- dissociation of adsorbed CH₃C into adsorbed CH₂C and H on the Al/Co-terminated CoAl(110) surface: harmonic transition-state theory on RPBE//rev-vdW-DF2 log10 of the forward rate constant in s⁻¹ (200 °C) 4.4, log10 of the forward rate constant in s⁻¹ (300 °C) 5.8, log10 of the forward rate constant in s⁻¹ (400 °C) 6.7, log10 of the backward rate constant in s⁻¹ (300 °C, per site at unit coverages) 5.1
- Si(NH₂)₃–NHCH₃ + H2O (aqueous Si–N cleavage, SiCN cluster model), 3 further explicit waters, in pure water, associative path: B3LYP-D4/C-PCM (remark: this method missed its lab check; ωB97M-V's Si-N barriers are far below those from measured etch rates) Gibbs energy rise at 25 °C (between the two points that set ωB97M-V's barrier) 60.8 kJ/mol
- α-Al₂O₃, fluorine–hydrogen complex (F_O–Hᵢ), charge -1, spin 1/2, about C1 symmetry, nucleus: O with 4 Al at 1.84 to 2.13 Å, 2.13 Å from the atom with the most spin: HSE (remark: this charge is never the stable one) isotropic ¹⁷O hyperfine coupling a -80.5 MHz, axial ¹⁷O hyperfine coupling b (A∥ = a + 2b) -6.11 MHz, quadrupole coupling eQVzz/h of ¹⁷O 2.55 MHz, field-gradient asymmetry η 0.69, net spin on the atom (in its Voronoi cell) 0.055 electrons, net s spin on the atom (in its PAW sphere) 0.008 electrons
- ScAg₂ in I4/mmm, r2SCAN structure: GGA-PBEsol ballistic conductance per area (across the (001) plane) 0.429 ×10¹⁵ S/m², ballistic conductance per area (across the (100) plane) 0.446 ×10¹⁵ S/m², ballistic conductance per area (across the (110) plane) 0.486 ×10¹⁵ S/m², ballistic conductance per area (across the (101) plane) 0.461 ×10¹⁵ S/m², ballistic conductance per area (across the (111) plane) 0.480 ×10¹⁵ S/m²
- wz-AlN:Mg,Si with 16.7% Mg and 16.7% Si as percentages of all cation sites, (0001) film at +1% biaxial strain, one quasi-random Al32Mg8Si8N48 cell, single domain: r2SCAN+rVV10 (remark: this method missed its lab check) piezoelectric constant d33,f of a clamped film (along its normal) 5.12 pm/V
- glassy InGaZnO₄, Ga atom (bonded to 4 O; to 5 O without the defect; 3.66 Å from the defect) at an O vacancy holding one H (charge +1; as H on metal; the missing O was bonded to 2 Ga and 1 Zn; nearest metals Ga at 1.8 Å, Zn at 2.0 Å, Ga at 2.8 Å, Zn at 3.2 Å and In at 3.3 Å): r²SCAN (remark: such values missed their lab check; a learned potential made the glass) quadrupole coupling C_Q of ⁷¹Ga 22.5 MHz, field-gradient asymmetry η 0.34
- CaSi₂ in R3̄m, random distribution of calcium vacancies, 6.1 per 100 lattice sites, or 18% of the Ca sites: GGA-PBEsol typical distance from Ca to the nearest Ca 3.80 Å, typical distance from Ca to the nearest Si 2.96 Å, typical distance from Si to the nearest Si 2.36 Å
- fluorinated rutile SnO2(110), with 9.3 F per nm², reaction Sn(CH3)4* → Sn vacancy + Sn(CH3)4(g) at a top Sn atom (originally bonded to 5 O and 1 F), 1.29 nm² cell: r2SCAN+rVV10 (remark: not checked against measurements; a state may be metastable; sensitive to the slab's thickness; the last uptake includes an O atom's return to its site) desorption energy of the etch product 0.88 eV